Computed values

According to r2SCAN+U, LiFeF₄ (space group #14) has a total magnetic moment per atom of 0.00 Bohr magnetons per atom.

At the DFT (r2SCAN) level, Ca₇ZrN₆ (space group #72) shows a ΔHf of -1.14 eV atom⁻¹.

According to r2SCAN, for the best-conducting or the mean polarisation, Tm₃As₂S₃ (space group #139) (wavelength: 1064, thickness: 10) (remark: above a zero of ε1 at 2.29 eV that is too damped to count) has a ħω_p of the lowest plasmon (most conductive polarisation or polarisation average) of 18.66 eV.

According to DFT (r2SCAN), half-Heusler TiPdSn has a volume per atom of 19.6 Å³/atom.

According to DFT (r2SCAN), the Cu₇S₃Cl₄ (100) surface (space group #8) has a surface energy γ of 0.12 J m-2.

According to the Boltzmann equation for a metal (on r2SCAN's electron-phonon coupling, with PBEsol's spin-orbit correction), MgIr₈Al₇ (space group #123) has a r2SCAN electron mean free path at 300 K, including any spin-orbit correction of 147.2 nm, a resistivity due to phonon scattering at 300 K, calculated with the r2SCAN functional and any correction for spin-orbit interaction of 2.14 μΩ cm, a r2SCAN resistivity of a square wire of width 8 nm at 300 K, including any spin-orbit correction of 29.3 μΩ cm, a τ_Drude(300 K) of 124.7 fs, a ρ_max/ρ_min over directions (r2SCAN, SOC-corrected where applicable) of 1.18 and an electrical resistivity due to phonon scattering at 300 K in the direction of highest conductivity (r²SCAN plus any spin-orbit coupling correction) of 1.93 μΩ cm.

At the r2SCAN+D4 level, a (011)-oriented surface of Ag(C₃H₄N₂)₂(BF₄) (space group #2) shows a surface energy γ of 0.10 J m-2.

According to r2SCAN+U, MnVO₄ (space group #2) has a volume per atom of 10.2 Å³/atom.

According to DFT (r2SCAN), ThPt₂Sn (space group #194) has a total magnetic moment per atom of 0.00 Bohr magnetons per atom.

At the r2SCANh level, CaBiGaTiO₆ (space group #7) shows a computed direct band gap of 3.77 eV, a computed energy gap including spin-orbit interaction of 3.26 eV, a crystal density of 6.79 g/cm³ and a formation energy ΔEcp relative to the most competing phases of 47 meV/atom.

According to DFT-LDA, Ba₂PbTaO₆ (space group #148) has a crystal density of 8.45 g/cm³, a formation energy ΔEcp relative to the most competing phases of 44 meV/atom and a DOS at EF of 0.24 per eV per atom.

According to DFT (r2SCAN), ZnAl₃GeN₅ (space group #1) has a shear elastic modulus of 120 GPa and a modulus of elasticity in tension of 301 GPa.